Computed values

## cubic Ba3Fe2O5Br2 [I2_13]
r2SCAN+U+rVV10 results
largest atom-resolved magnetic moment: 3.65 μB
Js: 0.00 T
min(E_non-FM) − EFM: -233 meV per magnetic atom

## triclinic LaMn2AuTe2O12 [P-1]
r2SCAN+U results
largest atom-resolved magnetic moment: 2.61 μB
Js: 0.00 T
min(E_non-FM) − EFM: -1 meV per magnetic atom